DFT results

Q: What does DD-r²SCANH give for LiSiBO4 (Pc)?
A: The excess of the least direct gap over the band gap by DD-r2SCANH is 0.14 eV.